r²SCAN+rVV10 predicts that C12H16Br4CuN2 (P-1) has a heat of formation of -0.2 eV per atom. r²SCAN+rVV10 gives C14H12CoF2O6 (#14) a heat of formation of -0.5 eV per atom. r²SCAN+rVV10 predicts that Cs6SF4 (Cmcm) has a heat of formation of -2.4 eV per atom. r²SCAN+rVV10 gives Rb3Pb2CeSe6 (#12) a heat of formation of -1.2 eV per atom. r²SCAN gives AgGaO2 (I-42d) a heat of formation of -1.3 eV per atom. r²SCAN gives La2PtZn3Al4 (#115) a heat of formation of -0.6 eV per atom. r²SCAN gives LiGa(PO4)F (#2) a heat of formation of -2.5 eV per atom. r²SCAN predicts that Pt2AuZn8 (Immm) has a heat of formation of -0.3 eV per atom. r²SCAN predicts that AgCrGeSe3 (#63) has a heat of formation of -0.4 eV per atom. r²SCAN+U predicts that UPuO4 (#166) has a heat of formation of -3.7 eV per atom. r²SCAN gives Pu2H2TeSe (#164) a heat of formation of -1.3 eV per atom. r²SCAN predicts that Ni8Ga2Sb (#12) has a heat of formation of -0.2 eV per atom. When Ca2MgSi2O7 (akermanite, P-421m) is measured, the formation enthalpy is -3864.8 kJ/mol (298 K). r²SCAN gives Ca2MgSi2O7 (#14) a heat of formation of -3.2 eV per atom. r²SCAN gives Mg2Hf2Ti (#139) a heat of formation of 0.0 eV per atom. r²SCAN+rVV10 gives Cs2PbBr6 (#225) a heat of formation of -1.3 eV per atom. r²SCAN+rVV10 gives Tl2Ac2Ti3O10 (#139) a heat of formation of -3.1 eV per atom.